Simulation summary

Compound & Symmetry & Functional & Result \\
\hline
Zn$_5$Be$_4$Fe$_3$Si$_6$O$_{24}$ & P1, no. 1 & r²SCAN+U & density 3.84 g/cm³; energy above competing phases 19 meV/atom \\
In8Pb2Sn & I4/mmm & r²SCAN & density 8.01 g/cm³; cohesive energy 2.53 eV/atom; states at Fermi level 0.46 per eV per atom \\
Ca$_4$AgO$_5$ & I4/m, no. 87 & r²SCAN & density 4.28 g/cm³; energy above competing phases 41 meV/atom; cohesive energy 5.13 eV/atom; states at Fermi level 0.42 per eV per atom \\
AgHgCdInS$_4$ & I$\bar{4}$, no. 82 & r²SCAN+rVV10 & density 5.57 g/cm³; energy above competing phases 20 meV/atom; cohesive energy 3.04 eV/atom \\